1. ReCoBa$_{2}$O$_{6}$ (No. 225), Co-site Cd, 1/4 substitution: DFT (r2SCAN) (remark: not the ground state) calculated electronic gap between occupied and empty levels 0.000 eV
2. (001) Sn$_{2}$In$_{3}$Ca$_{3}$ surface (No. 63), film thickness 16.3 Å: HISS work function Φ 3.9 eV
3. Heusler SnCo$_{2}$Mn, Sn-site Bi, 1/8 substitution: AM05 electronic density of states near the Fermi level (within about 0.4 eV) 0.485 states/eV per atom, spin polarization near E$_{F}$ 31.67 %, maximum site-projected spin moment 3.203 μB
4. 1T-vanadium diselenide, vanadium-site Al, 1/9 substitution: SevenNet-0 (machine-learned potential) (remark: doubtful: it includes the strain energy of another functional's geometry) substitution energy E$_{sub}$ -0.1 eV